DFT results

At the PBEsol level, tetragonal Ba2SrCaO4 (P4/mmm, no. 123) shows a bulk modulus B_0 of 87 GPa.